Formula, Case, Functional, Remark, Result
clean W(110), "reaction [C4H9S]* + MoOCl4 → Cl* + [C4H9S]MoOCl3* at a full inhibitor layer of butanethiol (bound by BuSH → C4H9S* + ½ H2; 6.1 per nm²), 1.48 nm² periodic slab, gas held at 10 Pa", transition-state theory on rev-vdW-DF2//r2SCAN+rVV10, "not checked against measurements; each molecule is taken to wait as the bound ion; from a constrained structure, not a true saddle; the adsorbed precursor is ionized, so this holds only at about one per cell; the product can fall back, so it assumes a further step that takes 1 s; the top may be a constrained point on the way into the layer; with estimated vibrations", "log₁₀ of the net reaction rate per surface site (s⁻¹) at 250 °C, side reactions ignored -19.0; log₁₀ of the net reaction rate per surface site (s⁻¹) at 400 °C, side reactions ignored -14.3; log₁₀ of the net reaction rate per surface site (s⁻¹) at 550 °C, side reactions ignored -13.9"
bare TiN(100), "reaction LaCp3 → La(C5H5)2* + C5H5* (LaCp3 = tris(cyclopentadienyl)lanthanum), 1.16 nm² cell", optB88-vdW//r2SCAN+rVV10, not checked against measurements; the path was followed in a higher electronic state, energy of the adsorbed products relative to the separated reactants -1.00 eV
amorphous Al2O3 with adsorbed O-Ru(C6H6)(chd·H)* (OH density 7.2 per nm²) from the addition of Ru(C6H6)(chd) to O-H* with no gas-phase byproduct, "reaction Ru(C6H6)(chd·H)* + H2 → Ru(chd·H)(H2)* + C6H6 (with the co-reactant's H-H bond parted), surface cell area 1.11 nm²", r2SCAN+rVV10, not checked against measurements; one patch of a glass that a learned potential made; the slab has a lower form, overall energy change of reaction from isolated reactants to isolated products 0.62 eV
a-HfO2 (6.7 OH/nm²), "reaction O-H* + Y(MeCp)3 → O-Y(MeCp)2* + MeCpH (Y(MeCp)3 = tris(methylcyclopentadienyl)yttrium) at a full inhibitor layer of butanethiol (bound by BuSH + OH* → C4H9S* + H2O; 3.3 per nm²), less one molecule per cell,, surface cell area 1.19 nm²", rev-vdW-DF2//r2SCAN+rVV10, not checked against measurements; one patch of a glass that a learned potential made; the separated products may be too high, overall energy change of reaction from isolated reactants to isolated products -0.13 eV
bare Cu(111), "reaction [C6H6N]* + NiCp2 → C5H5* + [C6H6N]Ni(C5H5) (NiCp2 = bis(cyclopentadienyl)nickel) at a full inhibitor layer of aniline (bound by aniline → C6H6N* + ½ H2; 5.4 per nm²), 1.48 nm² cell, gas at 10 Pa", transition-state theory on r2SCAN+rVV10, "not checked against measurements; a surface atom is drawn up, over an unknown barrier; from a constrained structure, not a true saddle; the final products' energy is unknown; with estimated vibrations", "log₁₀ of the net reaction rate per surface site (s⁻¹) at 150 °C, side reactions ignored -33.5; log₁₀ of the net reaction rate per surface site (s⁻¹) at 250 °C, side reactions ignored -27.0; log₁₀ of the net reaction rate per surface site (s⁻¹) at 350 °C, side reactions ignored -22.6"
amorphous SiO2 with 4.1 OH per nm², "H2O adsorbed on a full inhibitor layer of butyltrihydroxysilane (bound by Si(nBu)(OH)3 + H* → SiC4H11O2* + H2O; 2.8 per nm²), 1.45 nm² cell", transition-state theory on HSE06-D3(BJ)//r2SCAN+rVV10, r2SCAN+rVV10 missed its lab check on layers' densities and losses; one patch of a glass that a learned potential made; the slab has a lower form, "Ea(molecular desorption, 250 °C) in the Arrhenius rate law 0.64 eV; 150 °C rate constant for desorption as the intact molecule, as log10(k/s⁻¹) 8.4; 250 °C rate constant for desorption as the intact molecule, as log10(k/s⁻¹) 9.8; 350 °C rate constant for desorption as the intact molecule, as log10(k/s⁻¹) 10.8; 450 °C rate constant for desorption as the intact molecule, as log10(k/s⁻¹) 11.5"
"hydroxylated wurtzite ZnO(0001), with 5.6 bridging OH per nm²", "reaction Hf(NMe2)4 → Hf(NMe2)3* + NMe2* (Hf(NMe2)4 = tetrakis(dimethylamido)hafnium) at a full inhibitor layer of (dimethylamino)trimethylsilane (bound by SiMe3(NMe2) + H* → SiC3H9* + C2H7N; 2.8 per nm²), 1.44 nm² cell", r2SCAN+rVV10, not checked against measurements; an unconfirmed saddle; the polar slab has an unscreened field, "saddle-point energy relative to the isolated reactants 1.75 eV; ETS − EIS, with the adsorbed state as initial state (IS) 2.31 eV; transition-state destabilization by the inhibitor (positive if raised), inhibited minus uninhibited surface at their respective best sites 4.77 eV"
hydroxylated monoclinic ZrO2 (-111) surface with a bridging OH density of 4.5 nm⁻², "reaction [C4H10O3P]H* + Hf(NMe2)4 → [C4H10O3P]Hf(NMe2)3* + HNMe2 (Hf(NMe2)4 = tetrakis(dimethylamido)hafnium) at a full inhibitor layer of butylphosphonic acid (bound by BuPO3H2 + OH* → PC4H10O3* + H2O; 4.5 per nm²), less one molecule per cell,, 1.33 nm² periodic slab, gas held at 10 Pa", transition-state theory on ωB97M-V//r2SCAN+rVV10, not checked against measurements; the reference layer relaxed to a lower form; the top may be a constrained point on the way into the layer; with estimated vibrations, Arrhenius activation energy of the surface reaction starting from the adsorbed state at 250 °C 0.09 eV; decadic logarithm of the rate coefficient in s⁻¹ for reaction out of the adsorbed state at 250 °C 10.2; lg of the reactive collision probability at the surface at 250 °C -1.2
bare Ru(0001), "reaction Ru(tmm)(CO)3 → Ru(tmm)(CO)2* + CO* (Ru(tmm)(CO)3 = tricarbonyl(trimethylenemethane)ruthenium) at a full inhibitor layer of 1-octanethiol (bound by OctSH → C8H17S* + ½ H2; 5.7 per nm²), 1.57 nm² cell, gas at 10 Pa", transition-state theory on rev-vdW-DF2//r2SCAN+rVV10, "not checked against measurements; a higher saddle may lie on the way; an unconfirmed saddle; the inhibitors move aside, over an unknown barrier; with estimated vibrations", "Arrhenius activation energy of the surface reaction starting from the adsorbed state at 250 °C 2.63 eV; decadic logarithm of the rate coefficient in s⁻¹ for reaction out of the adsorbed state at 250 °C -12.9; base-10 logarithm of the reverse rate coefficient in s⁻¹ at 250 °C 9.1; lg(rf / s⁻¹) per site, reverse reaction excluded, T = 250 °C -24.9"
Si(100)-(2×1) surface with one NH2 and one H per dimer and all NH2 groups aligned on one side of the row, "reaction Si-H* + Ru(dmbd)(CO)3 → Si-Ru(CO)3(dmbd·H)* (Ru(dmbd)(CO)3 = tricarbonyl(2,3-dimethylbutadiene)ruthenium), surface cell area 1.18 nm²", ωB97M-V//r2SCAN+rVV10, r2SCAN+rVV10 missed its lab check on barriers; the saddle may be that of another motion, "ETS − EIS, with the adsorbed state as initial state (IS) 1.72 eV; saddle-point energy relative to the isolated reactants 1.06 eV"
clean Co(0001), "reaction Ru(acac)3 → Ru(acac)2* + acac* (Ru(acac)3 = tris(acetylacetonato)ruthenium), 1.47 nm² periodic slab, gas held at 10 Pa", transition-state theory on rev-vdW-DF2//r2SCAN+rVV10, "this method missed its lab check on sticking probabilities; crowded by its periodic images; from a constrained structure, not a true saddle; the adsorbed molecule has a nearly broken bond; with estimated vibrations", "Arrhenius activation energy of the surface reaction starting from the adsorbed state at 250 °C 0.43 eV; decadic logarithm of the rate coefficient in s⁻¹ for reaction out of the adsorbed state at 250 °C 7.5; lg(rf / s⁻¹) per site, reverse reaction excluded, T = 250 °C 4.1"
"β-Si3N4(0001) with 6.0 OH and 6.0 NH per nm², carrying the product of O-H* + Ru(EtCp)(dmpd) → O-Ru(EtCp)* + Hdmpd", "H2 adsorbed, surface cell area 1.50 nm²", transition-state theory on optB88-vdW//r2SCAN+rVV10, not checked against measurements; includes a rearrangement of the surface; the reference surface relaxed to a lower form; the slab has a lower form, "Ea(molecular desorption, 250 °C) in the Arrhenius rate law 0.44 eV; 150 °C rate constant for desorption as the intact molecule, as log10(k/s⁻¹) 10.0; 250 °C rate constant for desorption as the intact molecule, as log10(k/s⁻¹) 11.1; 350 °C rate constant for desorption as the intact molecule, as log10(k/s⁻¹) 11.7; 450 °C rate constant for desorption as the intact molecule, as log10(k/s⁻¹) 12.2"